First-principles data

GGA-PBEsol run on LiCuGa2Se3S (Cm) finished: longitudinal speed of sound in a polycrystal = 4.393 km/s, transverse speed of sound in a polycrystal = 2.315 km/s, elastic Debye temperature = 278.8 K
GGA-PBEsol run on CuAg7P4 (P-43m) finished: longitudinal speed of sound in a polycrystal = 4.353 km/s, transverse speed of sound in a polycrystal = 1.958 km/s, elastic Debye temperature = 254.5 K
PET-OMAD-S (machine-learned potential) run on ZrPd2Cd (Fm-3m) finished: longitudinal speed of sound in a polycrystal = 4.393 km/s, transverse speed of sound in a polycrystal = 1.924 km/s, elastic Debye temperature = 250.9 K
r²SCAN run on Au2Ag8InSn (Cm) finished: longitudinal speed of sound in a polycrystal = 3.381 km/s, transverse speed of sound in a polycrystal = 1.448 km/s, elastic Debye temperature = 184.9 K
SOGGA run on LiBa2NbO6 (Fm-3m) finished: longitudinal speed of sound in a polycrystal = 4.760 km/s, transverse speed of sound in a polycrystal = 2.360 km/s, elastic Debye temperature = 332.1 K
GGA-PBEsol run on WCoIrRh (I-4m2) finished: longitudinal speed of sound in a polycrystal = 5.684 km/s, transverse speed of sound in a polycrystal = 3.163 km/s, elastic Debye temperature = 441.6 K
r²SCAN run on Ca3HgF8 (Pm-3m) finished: longitudinal speed of sound in a polycrystal = 5.504 km/s, transverse speed of sound in a polycrystal = 2.804 km/s, elastic Debye temperature = 390.5 K
DFT-LDA run on GaB3P4 (Cm) finished: longitudinal speed of sound in a polycrystal = 9.095 km/s, transverse speed of sound in a polycrystal = 5.612 km/s, elastic Debye temperature = 776.9 K
GGA-PBEsol run on RbCsAgAu3P2 (Cm) finished: longitudinal speed of sound in a polycrystal = 2.533 km/s, transverse speed of sound in a polycrystal = 0.922 km/s, elastic Debye temperature = 98.69 K
GFN1-xTB (tight binding) run on CuAg3Br4 (P-43m) finished: longitudinal speed of sound in a polycrystal = 3.162 km/s, transverse speed of sound in a polycrystal = 1.145 km/s, elastic Debye temperature = 125.1 K
PET-OMAD-S (machine-learned potential) run on Na2CdPb (F-43m) finished: longitudinal speed of sound in a polycrystal = 2.552 km/s, transverse speed of sound in a polycrystal = 1.315 km/s, elastic Debye temperature = 150.4 K
GGA-PBEsol run on LiCuZnSnS2Se2 (P1) finished: longitudinal speed of sound in a polycrystal = 4.287 km/s, transverse speed of sound in a polycrystal = 2.217 km/s, elastic Debye temperature = 265.5 K
MACE-MPA-0 (machine-learned potential) run on ZnPdP (F-43m) finished: longitudinal speed of sound in a polycrystal = 3.945 km/s, transverse speed of sound in a polycrystal = 0.908 km/s, elastic Debye temperature = 121.8 K
SevenNet-0 (machine-learned potential) run on Ba2ZnPb (Fm-3m) finished: longitudinal speed of sound in a polycrystal = 2.207 km/s, transverse speed of sound in a polycrystal = 1.081 km/s, elastic Debye temperature = 107.2 K
PET-OMAD-S (machine-learned potential) run on FeSi-type RhSi finished: longitudinal speed of sound in a polycrystal = 6.287 km/s, transverse speed of sound in a polycrystal = 3.103 km/s, elastic Debye temperature = 444.3 K
GGA-PBEsol run on ordered TaVSi2Sb1.5P0.5 (I4mm) finished: longitudinal speed of sound in a polycrystal = 5.961 km/s, transverse speed of sound in a polycrystal = 3.584 km/s, elastic Debye temperature = 465.9 K
GGA-PBEsol run on CaAlSi (Cmcm) finished: longitudinal speed of sound in a polycrystal = 6.869 km/s, transverse speed of sound in a polycrystal = 4.059 km/s, elastic Debye temperature = 490.5 K
GGA-PBEsol run on Ca3YSc2Pt6 (C2) finished: longitudinal speed of sound in a polycrystal = 3.603 km/s, transverse speed of sound in a polycrystal = 1.758 km/s, elastic Debye temperature = 214.8 K
GGA-PBEsol run on V4CN (C2/m) finished: longitudinal speed of sound in a polycrystal = 8.400 km/s, transverse speed of sound in a polycrystal = 4.780 km/s, elastic Debye temperature = 724.3 K
GGA-PBEsol run on VCr3W2 (Amm2) finished: longitudinal speed of sound in a polycrystal = 5.965 km/s, transverse speed of sound in a polycrystal = 3.097 km/s, elastic Debye temperature = 439.1 K
GGA-PBEsol run on HfCo3B (Pm-3m) finished: longitudinal speed of sound in a polycrystal = 5.966 km/s, transverse speed of sound in a polycrystal = 3.232 km/s, elastic Debye temperature = 481.7 K
PET-OMat-S (machine-learned potential) run on AlB3Sb3As (Cm) finished: longitudinal speed of sound in a polycrystal = 5.474 km/s, transverse speed of sound in a polycrystal = 3.260 km/s, elastic Debye temperature = 397.4 K
PET-OMAD-S+D3(BJ) (machine-learned potential) run on NaLiSe (F-43m) finished: longitudinal speed of sound in a polycrystal = 4.298 km/s, transverse speed of sound in a polycrystal = 2.160 km/s, elastic Debye temperature = 261.9 K
GGA-PBEsol run on YLuZnIn (I4/mmm) finished: longitudinal speed of sound in a polycrystal = 3.862 km/s, transverse speed of sound in a polycrystal = 2.175 km/s, elastic Debye temperature = 254.1 K
MACE-MPA-0 (machine-learned potential) run on ZrAuZn2 (Fm-3m) finished: longitudinal speed of sound in a polycrystal = 4.291 km/s, transverse speed of sound in a polycrystal = 2.225 km/s, elastic Debye temperature = 289.0 K
GGA-PBEsol run on Cu2GaBTe3Se (P1) finished: longitudinal speed of sound in a polycrystal = 4.317 km/s, transverse speed of sound in a polycrystal = 2.351 km/s, elastic Debye temperature = 276.4 K
GGA-PBEsol run on Al2In2P3Sb (Pmm2) finished: longitudinal speed of sound in a polycrystal = 5.177 km/s, transverse speed of sound in a polycrystal = 2.836 km/s, elastic Debye temperature = 323.1 K
GGA-PBEsol run on Sc6In3PN2 (C2/m) finished: longitudinal speed of sound in a polycrystal = 5.725 km/s, transverse speed of sound in a polycrystal = 3.314 km/s, elastic Debye temperature = 416.7 K
GGA-PBEsol run on Ta2MoCN2 (Pm) finished: longitudinal speed of sound in a polycrystal = 6.642 km/s, transverse speed of sound in a polycrystal = 3.733 km/s, elastic Debye temperature = 553.9 K
PET-OMAD-S (machine-learned potential) run on CaMgIn2 (Fm-3m) finished: longitudinal speed of sound in a polycrystal = 3.398 km/s, transverse speed of sound in a polycrystal = 1.681 km/s, elastic Debye temperature = 194.0 K
GGA-PBEsol run on TiNbVBi (I4/mmm) finished: longitudinal speed of sound in a polycrystal = 4.584 km/s, transverse speed of sound in a polycrystal = 2.157 km/s, elastic Debye temperature = 277.3 K
GGA-PBEsol run on VRuP (F-43m) finished: longitudinal speed of sound in a polycrystal = 6.643 km/s, transverse speed of sound in a polycrystal = 3.081 km/s, elastic Debye temperature = 423.7 K